{"formula": "C dangling bond (backed by three Si, a C adatom over a second-layer C) with added OH near the interface of SiO2 on the polar faces of 4H-SiC", "case": "0.4 Å into a-SiO2 from interface 1 (a-SiO2 on Si-face (0001) 4H-SiC)", "xc": "TASK", "remark": "one site in one model; shallow levels aren't counted; a lower structure may be missing; the defect moves or rebonds away from this site; its depth differs with its charge", "stable charge with the Fermi level at the VBM of 4H-SiC [e]": 2, "stable charge with the Fermi level at the CBM of 4H-SiC [e]": 0.00}